Simulation summary

compound  system  functional  deformation energy of the surface [eV]  deformation energy of the adsorbate [eV]  interaction energy of the deformed adsorbate and surface [eV]  nonlocal dispersion term of the adsorption energy [eV]
1-methoxy-2-methyl-2-propanol adsorbed on α-cristobalite SiO2(101) with 4.9 single silanols per nm²  molecular adsorption, coverage 0.61 nm⁻²  r2SCAN+rVV10  0.21  0.19  -1.51  -0.32